First-principles data

formula & space group & case & functional & average outward movement of the atoms coordinating the defect site [angstrom] & largest atomic shift in the host crystal [angstrom] \\
\hline
BiSbTe$_2$ & P3m1 & neutral missing antimony atom (VSb) (site 3 of 3), 36-atom cell & PBE+D3(BJ) & -0.127 & 0.140 \\